DFT results

harmonic transition-state theory on rev-vdW-DF2 gives the reaction MoF5* + Si* → MoF4* + SiF* on Mo(110) (remark: this method missed its lab check on barriers) a common logarithm of the rate constant of the forward reaction in s⁻¹ per site, at 200 °C and unit coverages of 5.3, a common logarithm of the rate constant of the forward reaction in s⁻¹ per site, at 300 °C and unit coverages of 6.6, a common logarithm of the rate constant of the forward reaction in s⁻¹ per site, at 400 °C and unit coverages of 7.6 and a log10 of the reverse rate coefficient in s⁻¹ per surface site at 300 °C, for unit coverages of the reacting species of -1.1. harmonic transition-state theory on optB88-vdW//rev-vdW-DF2 predicts that CH2CH2OH(ads) → CH2CHOH(ads) + H(ads) on the Ru(0001) surface (remark: the same calculation in rev-vdW-DF2 missed its lab check on barriers) has a log10 of the forward rate constant in s⁻¹ at 200 °C of 8.3, a log10 of the forward rate constant in s⁻¹ at 300 °C of 9.1, a log10 of the forward rate constant in s⁻¹ at 400 °C of 9.7 and a log10 of the reverse rate coefficient in s⁻¹ per surface site at 300 °C, for unit coverages of the reacting species of 5.7. harmonic transition-state theory on RPBE//rev-vdW-DF2 gives the reaction (Cp)* → cyclo[CCHCHCHCH]* + H* on Rh(111) a log10 of the forward rate constant in s⁻¹ at 200 °C of 2.3, a log10 of the forward rate constant in s⁻¹ at 300 °C of 4.2, a log10 of the forward rate constant in s⁻¹ at 400 °C of 5.6 and a log10 of the reverse rate coefficient in s⁻¹ per surface site at 300 °C, for unit coverages of the reacting species of 9.4. harmonic transition-state theory on rev-vdW-DF2 predicts that the reaction IrH(PF3)3* → Ir(PF3)3* + H* on Ir(111) (remark: this method missed its lab check on barriers) has a log10 of the forward rate constant in s⁻¹ at 200 °C of 12.7, a log10 of the forward rate constant in s⁻¹ at 300 °C of 12.8, a log10 of the forward rate constant in s⁻¹ at 400 °C of 12.9 and a log10 of the reverse rate coefficient in s⁻¹ per surface site at 300 °C, for unit coverages of the reacting species of 10.2.